Simulation summary

Compound; Space group; Case; lab value; Functional; Remark; Result
ordered Hg0.2Cd0.8Se(11-20) surface; No. 160; -; -; r²SCAN+rVV10; -; specific surface energy 0.44 J m-2
Aurivillius-phase barium bismuth tantalate; No. 139; -; -; the Bethe-Salpeter equation (on r²SCAN's bands); -; "BSE binding energy of the lowest singlet exciton 0.241 eV; ΔEST 4.7 meV; offset above S1 of the lowest singlet exciton that is not optically dark 0.000 meV"
Ca2CoRu3Si4; No. 115; gap: HSE06; -; Meep, on r²SCAN; -; "mask's best-focus shift between two pitches 5.8 nm; dense L/S contrast of the mask 98.2 %"
Cu2NiTeO6; No. 73; temperature: 300; -; Boltzmann equation in r²SCAN+U; without scattering by spins; "r2SCAN+U direction-averaged lattice thermal conductivity κL at 300 K 1.50 W m-1 K-1; lattice thermal conductivity along the least conductive direction at 300 K (BTE, r2SCAN+U) 1.51 W m-1 K-1; κ_lat anisotropy ratio (max/min) at 300 K from BTE calculations using r2SCAN with a Hubbard U correction 1.02"
ordered BeTe0.6Se0.4; No. 119; -; -; HSE06; -; calculated band gap 2.63 eV
Ag2AlBSe4; No. 82; -; -; Boltzmann equation in r²SCAN+rVV10; -; "Wigner coherence term as a fraction of the total lattice thermal conductivity at 300 K (r2SCAN, Boltzmann transport) 24.00 %; r2SCAN Boltzmann-transport lattice thermal conductivity anisotropy (highest/lowest direction) at 300 K 1.38; lattice thermal conductivity along the least conductive direction at 300 K (BTE, r2SCAN) 0.57 W m-1 K-1; mean relative spectral width of the phonon modes at 300 K from Boltzmann transport theory at the r²SCAN level 5.10 %; BTE-calculated mean phonon thermal conductivity κph at 300 K using the r²SCAN functional 0.72 W m-1 K-1"
Ba3Lu2O5Te(001) surface; No. 123; -; -; r2SCAN; -; IP 5.80 eV
InSnBi; I4mm; -; -; r²SCAN+rVV10, with independent particles; -; "Im(ñ) of the film at 193 nm 1.96; optical constant n of the film at a wavelength of 193 nm 0.27; thickness for OD 3 at 193 nm 62 nm"
Hf3ZrO; No. 15; -; -; r2SCAN; -; "modulus of rigidity (G) 80 GPa; elastic modulus (E) 202 GPa"
Pd5Al6; No. 164; -; -; r2SCAN; -; electrical resistivity at 300 K 12.0 micro-ohm cm
GaSiO3; No. 88; -; -; HSE06; -; calculated band gap 4.44 eV
La2GdSi2(110) surface; No. 127; -; -; r2SCAN; -; specific surface energy 1.13 J m-2
CuAu-I In0.5Al0.5As(112) surface; -; -; -; r2SCAN; -; specific surface energy 0.69 J m-2
AlNb3N4; No. 221; -; -; r2SCAN; -; "crystallographic density Dx 7.22 g/cc; E_compound − E_competing phases 458 meV atom⁻¹; cohesive energy Ec 6.21 eV per atom; DOS at EF 0.50 per eV per atom"
Co2P2O7; P21/c; -; -; Boltzmann equation in r²SCAN+U; without scattering by spins; "κ_lat anisotropy (most conductive over least conductive direction) at T = 300 K calculated with r2SCAN+U 1.37; lowest directional κL at 300 K (r²SCAN+U) 1.43 W m-1 K-1; directionally averaged κL at 300 K (BTE, r2SCAN+U) 1.68 W m-1 K-1"
Zr3Ag4Zn2; Cccm; (021) surface; -; r²SCAN+rVV10; -; E_vac − EF 3.88 eV
Mg2(BO3)F; No. 62; -; -; r2SCAN; without LO-TO splitting; ω_max(Γ) 1433 cm^-1
ordered Mg0.5Zn0.5S; No. 33; -; -; r2SCAN; -; V/N 21.1 Å3/atom
PbSnTeSe; No. 160; -; -; HSE06; -; calculated band gap 0.46 eV
CdBeS2; Pna21; -; -; r2SCAN; without LO-TO splitting; ω_max(Γ) 556 cm^-1
BaBi2O4; C2/m; -; -; G0W0 from r²SCAN (with r²SCAN's spin-orbit coupling added); -; "calculated G0W0+SOC direct band gap 4.05 eV; lowest direct bandgap relative to the fundamental bandgap (one-shot GW with spin-orbit interaction) 0.03 eV"
YPS; No. 62; -; -; BSE on r²SCAN; -; "P K-edge linear dichroism 0.51 Mb; E_CBM − E_peak for the first P K-edge XANES peak (BSE) -0.3 eV"
beta-dialuminium titanium pentaoxide; -; -; Young's modulus = 13 GPa; r²SCAN+rVV10; -; "modulus of rigidity (G) 106 GPa; elastic modulus (E) 271 GPa"
ordered Mg0.5Cd0.5SnP2; No. 82; -; -; r²SCAN+rVV10; -; "crystallographic density Dx 4.14 g/cc; E_compound − E_competing phases -1 meV atom⁻¹; cohesive energy Ec 3.32 eV per atom"